Computed values

| Formula | System | Functional | Closest bonding distance of adsorbate N to surface Ir [angstrom] | Largest change in N–H bond distance upon adsorption [angstrom] |
|---|---|---|---|---|
| NH adsorbed on the Ir(111)(2×2)-O surface with O in fcc hollows at 1/4 ML | molecular adsorbate, areal density 0.98 nm⁻² | r2SCAN+rVV10 | 1.99 | -0.022 |